Simulation summary

We ran RPBE//rev-vdW-DF2 on the surface reaction HCHO_ads → CH₂_ads + O_ads on Al₃Sc(111), Al/Sc termination (remark: not checked against measurements) and found that its reaction energy (each species adsorbed separately) is -1.83 eV.
When CHC(CH)NCH(ads) → CHCCH(ads) + HCN(ads) on CoSi₂(111) with Si termination is calculated with r2SCAN+rVV10//rev-vdW-DF2 (remark: not checked against measurements), the reaction energy (each species adsorbed separately) is -0.02 eV.
When the reaction O-H* + TaCl5 → O-TaCl4* + HCl (first ligand exchange) on monoclinic HfO₂(1̄11) with hydroxyl coverages of 2.3 OH/nm² (terminal) and 2.3 OH/nm² (bridging) (1.31 nm² cell) is calculated with ωB97M-V//r2SCAN+rVV10 (remark: not checked against measurements), the reaction energy (from the separated reactants to the separated products, at the best site found) is -2.30 eV.
We ran rev-vdW-DF2 on the reaction MoF₆* + B* → MoF₅* + BF* on the Mo(111) surface (remark: this method puts whole depositions too far uphill) and found that its reaction energy (each species adsorbed separately) is -2.24 eV.
When the reaction Ga-O + HF → Ga-F + H-O of one molecule with one Ga-O bond in glassy InGaZnO₄ (at one 1.89 Å bond picked for a low product, with the attacked Ga bonded to 5 O, and the leaving O to 2 Ga and 1 Zn at angles of 96° and 149° to the bond) is calculated with r2SCAN+rVV10 (remark: this method missed its lab check on reaction energies; a learned potential made the glass; other bonds change too; the search is unsure in glasses with a metal; the molecule falls apart with no barrier; the attacked bond doesn't fully break), the reaction energy (from the free gas and the empty glass, negative if favourable) is -1.50 eV.
When the reaction SiH2F* → SiH2* + F* on Si-terminated hexagonal MoSi2(10-11) is calculated with rev-vdW-DF2 (remark: not checked against measurements; the surface itself rearranges; a pose with a barely broken bond is lower), the reaction energy (each species adsorbed separately) is -0.18 eV.
When the decomposition of surface-bound CH₃CHC to surface-bound CH₂CHC and hydrogen adatom on Rh(211) is calculated with RPBE//rev-vdW-DF2 (remark: not checked against measurements), the reaction energy (each species adsorbed separately) is -0.21 eV.
We ran rev-vdW-DF2 on the surface reaction NH₂NH_ads → NH₂N_ads + H_ads on HfN(100), Hf/N termination (remark: not checked against measurements; the program warned about an electronic state) and found that its reaction energy (each species adsorbed separately) is 0.59 eV.
We ran optB88-vdW//rev-vdW-DF2 on the dissociation step *CNH → *NH + *C on the Al-terminated (100) facet of RuAl (remark: not checked against measurements) and found that its reaction energy (each species adsorbed separately) is 0.20 eV.
When the reaction Al-O + HBr → Al-Br + H-O of one molecule with one Al-O bond in amorphous Al2O3 (at one 1.91 Å bond picked as typical, with the attacked Al bonded to 5 O, and the leaving O to 4 Al at angles of 91°, 92° and 156° to the bond) is calculated with PBE0-D3(BJ) on r2SCAN+rVV10 geometries (remark: the same calculation in r2SCAN+rVV10 missed its lab check on reaction energies; a learned potential made the glass; other bonds change too; the search is unsure in glasses with a metal; the molecule falls apart with no barrier; the attacked bond doesn't fully break), the reaction energy (from the free gas and the empty glass, negative if favourable) is 2.65 eV.
We ran RPBE//rev-vdW-DF2 on SiBr₂_ad → SiBr_ad + Br_ad on TiSi₂(021) (C49 phase, Si termination, axes b > c > a) (remark: not checked against measurements) and found that its reaction energy (each species adsorbed separately) is -0.67 eV.
We ran r2SCAN+rVV10//rev-vdW-DF2 on the surface reaction SiFI₂* → SiFI* + I* on the Ni-terminated δ-Ni₂Si(100) surface (axes b < a < c) (remark: not checked against measurements; an adsorbate has partly split) and found that its reaction energy (each species adsorbed separately) is -0.72 eV.
When the reaction SiH3* → SiH2* + H* (decomposition of an adsorbed fragment; the group's H moves to a surface Si atom that is bonded to its site, and its Si atom bonds to a surface Si atom that is bonded to its site) at neighbouring atoms of two dimers in one row (Si-SiH3 and Si-H) on otherwise adsorbate-free Si(001)-(2×1) (2.36 nm² cell) is calculated with HSE06-D3(BJ)//r2SCAN+rVV10 (remark: not checked against measurements), the reaction energy (to the product, at the best site found) is -0.87 eV.
We ran HSE06-D3(BJ)//r2SCAN+rVV10 on the reaction Si (adatom) + Al (top layer) → Si (top layer) + Al (adatom) (an adatom's exchange into the top layer) on unpassivated clean AlN(112̄0) surface (1.07 nm² cell) (remark: not checked against measurements) and found that its reaction energy is -0.46 eV.
When splitting of chemisorbed AlCl₃I into adsorbed AlCl₃ and an iodine adatom on Al-terminated θ-CuAl₂(001) is calculated with r2SCAN+rVV10//rev-vdW-DF2 (remark: this method puts whole depositions too far uphill), the reaction energy (each species adsorbed separately) is -0.23 eV.
When the reaction Si2H6* + Cl* → SiH3SiH2* + HCl* on Si-terminated PtSi(011) (axes b < a < c) is calculated with rev-vdW-DF2 (remark: not checked against measurements), the reaction energy (each species adsorbed separately) is 0.54 eV.